rhombohedral Sb2 Se1 Te2 in R3m, #160, [1-100] axis strained uniaxially by +0.5% by PBE+D3(BJ) => total energy per atom referenced to zero strain 0.123 meV per atom, stress along the uniaxial loading direction (positive for tension) 0.293 GPa
Ta2V2CN3 in C2/m by MACE-MPA-0 (machine-learned potential) => cell volume per atom 9.9 Å³/atom
rhombohedral ordered AlAs0.75Sb0.25 in R3m, #160, (0001) in-plane biaxial strain of +2% by PBE => lowest zone-centre optic mode frequency (negative when imaginary) 49.13 1/cm
SnAs2Se4 in I-4m2 by PBEsol => cell volume per atom 23.9 Å³/atom
orthorhombic lithium iron niobium oxide (LiFeNbO4) in Imma, #74, [100] axis strained uniaxially by +2.4% by LDA => net spin moment 0.57 μB/atom
Hf2TiN3 in I4/mmm by MACE-MPA-0 (machine-learned potential) => cell volume per atom 11.1 Å³/atom
monoclinic tin oxide (Sn5O6) in P2_1/c, #14, [001] axis strained uniaxially by +1% by PBE+D3(BJ) => cell volume per atom 17.5 Å³/atom
HfSnSe4 in R-3m by PBEsol => average DOS within approximately ±0.2 eV of the Fermi level 0.350 states/eV per atom
Rh2Cu in I4/mcm by PBE => average DOS within approximately ±0.2 eV of the Fermi level 1.377 states/eV per atom, degree of spin polarisation around EF -14.86 %, maximum atom-resolved spin moment 0.810 Bohr magnetons
hexagonal Ru-Pt compound RuPt in P-6m2, #187, under 4 GPa by r2SCAN => ΔV/V0 -1.274 %
ScGaAl2O6 in R3, +1.5% uniaxial strain along [0001] by MACE-MPA-0 (machine-learned potential) => cell volume per atom 9.8 Å³/atom
monoclinic ordered Mg0.5Hg0.5Se5 in C2/m, #12 by PBEsol => unit-cell parameter a 9.790 Å, b-axis lattice constant 7.320 Å, lattice constant c 8.455 Å, density ρ 5.766 g/cc, mean distance to the closest neighbouring atom 2.509 Å, conventional-cell β 105.3 degrees